Simulation summary

At the HSE06 level, a neutral strontium antisite on the lanthanum site (Sr<sub>La</sub>) (site 3 of 3) in tetragonal Au<sub>4</sub>La<sub>3</sub>Sr [P4/mmm, #123] (32-atom cell, from the pure elements) (remark: doubtful: it includes the strain energy of another functional's geometry) shows a formation energy of 0.3 eV.

According to r2SCAN+D4, a neutral copper interstitial (Cu<sub>i</sub>) in rhombohedral Al<sub>4</sub>InAs<sub>4</sub>Sb [R3m, #160] (40-atom cell, from the pure elements) has a formation energy of 1.9 eV.

At the PBEsol level, gold substituting for platinum (Au<sub>Pt</sub>) (6-fold site) in AuBe5-type Pt<sub>5</sub>U (5% Au) shows a lattice constant a of 7.403 Å, a mean distance from the doped site to its 6 nearest neighbours of 2.632 Å and a change in volume per atom of 0.594 %.

At the rVV10 level, monoclinic SnTaS<sub>4</sub> [P2<sub>1</sub>/m, #11] shows a bulk modulus of 40 GPa.

At the HSE06 level, a (010) slab of orthorhombic MgCa<sub>2</sub>S<sub>3</sub> [Immm, #71] (13.8 Å film) shows an electron affinity of 1.8 eV.

At the optB88-vdW level, TiNb2Si3Ge3 [C2] (remark: doubtful: it includes the strain energy of another functional's geometry) shows an energy of mixing from TiNb2Ge6 and TiNb2Si6 in the C222 structure of 26.48 meV/atom.

At the PBEsol level, chlorine substituting for fluorine (Cl<sub>F</sub>) (site 2 of 3) in monoclinic Na<sub>3</sub>NiF<sub>6</sub> (sodium hexafluoronickelate(III)) [P2<sub>1</sub>/c, #14] (1 in 24) shows a density of states within about 0.4 eV of the Fermi level of 0.247 states/eV per atom, a spin polarisation near the Fermi level of 89.29 %, a net spin moment of the cell of 4 μB and a largest spin moment on one atom of 0.819 μB.

At the r2SCAN level, a (11-20) slab of hexagonal SnZrScC [P-6m2, #187] (5.0 Å film) shows a work function of 3.2 eV.

According to PBEsol, the neutral oxygen vacancy (V<sub>O</sub>) (1-fold site) in trigonal W<sub>2</sub>InScO<sub>8</sub> [P-3m1, #164] (36-atom cell, from the pure elements) has a formation energy of 4.9 eV.

At the r2SCAN level, magnesium substituting for manganese (Mg<sub>Mn</sub>) in triclinic SnMnF<sub>6</sub> [P-1, #2] (1 in 4) shows a net spin moment of the cell of 5 μB and a largest spin moment on one atom of 4.419 μB.

At the PBEsol level, a (010) slab of orthorhombic CoFe<sub>3</sub>Mn [Imm2, #44] (3.5 Å film) shows a density of states within about 0.2 eV of the Fermi level of 1.136 states/eV per atom, a spin polarisation near the Fermi level of -40.62 % and a largest spin moment on one atom of 3.101 μB.

According to HSE06, a (110) slab of cubic potassium hexafluorogermanate (5.8 Å film) has a theoretical smallest direct gap of 8.588 eV.

According to LDA, trigonal Ta<sub>2</sub>CN [P3m1, #156] has a theoretical band gap of 0.0 eV.

According to HSE06, a neutral H interstitial in In3Al2NP4 [Cm] (30-atom cell) has a theoretical widest gap near the Fermi level of 0.574 eV, a theoretical gap between filled and empty levels of 0.303 eV, a net spin moment of the cell of 1 μB and a largest spin moment on one atom of 0.093 μB.

At the WC level, In substituting for Ag in MgLaAg2 [P63/mmc] (1 in 16) shows a density of states within about 0.4 eV of the Fermi level of 0.697 states/eV per atom.

According to HISS+SOC, a (010) film of KLi2Sb (about 14 Å thick (on the ordered crystal's own axes), with In for the outermost Li) has a theoretical smallest direct gap of 1.629 eV.